First-principles data

A (0001) slab of Pt$_{2}$Si$_{3}$ (space group P6$_{3}$/mmc) (18.1-Å-thick slab) was studied in optB88-vdW, where its work function Φ equals 4.52 eV.

A neutral Re monovacancy (V$_\text{Re}$) in a sheet of Li$_{2}$ReCl$_{6}$ (cell size N$_{atoms}$ = 36) was studied in PBE, where its work function Φ equals 7.09 eV.

Within PBEsol, S incorporated on the As sublattice (S$_\text{As}$) (next to 2 Ge and 1 Si) in a sheet of Ge$_{3}$Si$_{3}$P$_{4}$As$_{2}$ (25% S-doped) (remark: doubtful) is found to have a work function Φ of 3.92 eV.

Within PBEsol, the (110) surface of CuSn4 (space group Ccce) (5.6 Å film) is found to have a work function Φ of 4.34 eV.

A neutral Cd monovacancy (V$_\text{Cd}$) in a sheet of Cd$_{2}$SbPS$_{6}$ (cell size N$_{atoms}$ = 30) was studied in PBEsol (remark: doubtful), where its work function Φ equals 6.33 eV.

A (001) slab of CoPtNi$_{2}$Si$_{4}$ (space group P2$_{1}$/m) (7.7-Å-thick slab) was studied in PBE, where its work function Φ equals 5.17 eV.

A (010) slab of ordered W$_{0.8}$Mo$_{0.2}$ (space group Fmmm) (8.9-Å-thick slab) was studied in PBE, where its work function Φ equals 4.81 eV.

A (001) film of TiAu$_{2}$ (~13 Å thick, outermost Au replaced by Pd) was studied in PBEsol, where its work function Φ equals 4.95 eV.

Within r2SCAN, a (100) slab of YCu$_{2}$ (space group Imma) (4.2-Å-thick slab) is found to have a work function Φ of 3.61 eV.

A (100) slab of PtPdSi$_{2}$ (space group Pmn2$_{1}$) (7.2-Å-thick slab) was studied in r2SCAN, where its work function Φ equals 4.86 eV.

A (11$\bar{2}$0) slab of SnCSi$_{6}$ (space group R3m) (7.5-Å-thick slab) was studied in PBE, where its work function Φ equals 4.51 eV.

The (100) surface of orthorhombic PtSi (space group Pnma) (11.3 Å film) was studied in PBE, where its work function Φ equals 4.97 eV. Experimentally, PtSi (Pnma) has a work function of 4.97 eV.